Pd$_3$P$_2$S$_8$ (space group P$\bar{3}$m1), $\mathrm{As_{S}}$, atomic position 6i: 0.18, 0.82, 0.19 | r2SCAN+rVV10 with HSE06 band edges | (+/0) donor level above the valence band 0.65 eV | (+/0) donor level below the conduction band 1.95 eV | (0/−) acceptor level above the valence band 1.12 eV | (0/−) acceptor level below the conduction band 1.48 eV
Sc$_2$SeS (0001) surface (space group R3m), Se termination above Sc | r2SCAN meta-GGA | work function Φ 5.8 eV
gallium aluminum nitride (Ga$_2$AlN$_3$) (space group Imm2), (132) surface, Ga$_2$AlN$_3$ termination above Ga$_2$AlN$_3$, from the bulk band edges | r2SCAN meta-GGA | ionisation energy 6.2 eV
MgCdO2 (space group R3m), O vacancy, site 3a at 0 0 0.89, in the growth that favours it most | r2SCAN with HSE06 band edges (remark: further charges may be stable) | formation energy in the +2 charge state with the Fermi level at the valence band maximum -1.74 eV | formation energy in the +1 charge state with the Fermi level at the valence band maximum -0.99 eV | formation energy in the 0 charge state with the Fermi level at the valence band maximum 0.04 eV
zinc gallium oxide (ZnGa$_2$O$_4$) (space group Imma), $\mathrm{v_{Ga}}$, at (0, 0.25, 0.63) on a 4e lattice site | HSE06 hybrid DFT (remark: further charges may be stable) | (2−/3−) triple acceptor level above the valence band 1.50 eV | (2−/3−) triple acceptor level below the conduction band 1.87 eV
gallium sulfide (GaS) (space group P$\bar{6}$m2), $\mathrm{Cl_{S}}$, Wyckoff 2i, x = 2/3, y = 1/3, z = 0.15 | HSE06 hybrid DFT | (+/0) donor level above the valence band 1.70 eV | (+/0) donor level below the conduction band 0.70 eV | (0/−) acceptor level above the valence band 1.80 eV | (0/−) acceptor level below the conduction band 0.60 eV
magnesium nickel tantalum oxide (Mg$_2$NiTa$_2$O$_8$) (space group C2/c), (100) surface, Mg termination above O, from the bulk band edges | HSE06 hybrid DFT | CBM depth below vacuum 1.6 eV
orthorhombic Sr2Ge (space group Pnma), neutral Sr vacancy, site 4c at 0.02 0.25 0.17, Sr-rich | r2SCAN meta-GGA | defect formation energy 2.3 eV